Simulation summary

Calculations on Tc on the Ga site in α-gallium nitride (net spin 2 μB at charge +2 and 1 μB at charge +1) with HISS yield a configuration coordinate displacement ΔQ for the +2/+1 transition of 1.37 amu^½ Å and a maximum displacement of any atom between the q = +2 and q = +1 geometries of 0.08 Å.

Calculations on Al on Pb's site in Pb2ZrTiO6 (R3m) (on the 3a site with 9 O neighbours at a mean 2.77 Å) with r2SCAN meta-GGA yield a nearest-neighbor Al-O distance (charge state +1) of 1.81 Å, a displacement of Al from the lattice site in charge state +1 of 1.46 Å, a nearest-neighbor Al-O distance (charge state 0) of 1.81 Å and a displacement of Al from the lattice site in charge state 0 of 1.42 Å.

Calculations on an O atom (in CO; bonded to C) of the adsorbed product of the step Ni(CO)4 → Ni(CO)3* + CO* on clean Ru(0001) (coverage 0.99 per nm²) with r2SCAN ΔSCF on r2SCAN+rVV10 geometries (remark: not checked against measurements; the product may have lower forms) yield a chemical shift of the oxygen 1s binding energy relative to oxygen bonded to carbon in Ni(CO)4 vapour, corrected by adding the work function of the adsorbate-free surface of -3.56 eV, an O 1s initial-state shift vs. C-bound O in Ni(CO)4(g), adsorbate-free surface work function added of -0.73 eV and a final-state term of ΔBE(O 1s) vs. O bonded to C in gas-phase Ni(CO)4, after adding the work function Φ of the adsorbate-free surface of -2.83 eV.

Calculations on an O atom (bonded to 2 In, 1 Ga and 1 Zn; 3.49 Å from the defect) at interstitial H (charge +1; as a hydroxyl; nearest metals Ga at 2.5 Å, In at 2.7 Å, In at 2.7 Å, In at 2.8 Å and Zn at 3.1 Å) in underdense amorphous InGaZnO4 of density 5.53 g/cm³ with r2SCAN meta-GGA (remark: such values missed their lab check; a learned potential made the glass) yield a ¹⁷O QCC (C_Q) of 2.85 MHz and an asymmetry η_Q of the quadrupole coupling tensor of 0.55.